Calculations on the reaction O-H* + SiMe2Cl2 → O-SiMe2Cl* + HCl (SiMe2Cl2 = dichlorodimethylsilane) on methylated a-SiO2 representing SiOCH, with surface densities of 2.8 nm⁻² for Si-CH3 and 1.4 nm⁻² for OH (surface cell area 1.45 nm², p = 10 Pa) with transition-state theory on r2SCAN+rVV10 (remark: not checked against measurements; one patch of a glass that a learned potential made; the slab may have a lower form) yield an activation energy from the local Arrhenius slope for gaseous product desorption at 250 °C of 0.23 eV, a log10 A (s⁻¹) for desorption of the gaseous product at 250 °C of 14.6 and a log10 k_des (k_des in s⁻¹) for the gaseous product at 250 °C of 12.4. With transition-state theory on optB88-vdW//r2SCAN+rVV10, we obtain for the reaction OH* + BuCCH → C6H9* + H2O (BuCCH = 1-hexyne) on amorphous HfO2 with 6.7 OH per nm² (1.19 nm² cell, gas at 10 Pa) (remark: not checked against measurements; one patch of a glass that a learned potential made) an activation energy from the local Arrhenius slope for gaseous product desorption at 250 °C of 0.77 eV and a log10 k_des (k_des in s⁻¹) for the gaseous product at 250 °C of 9.2.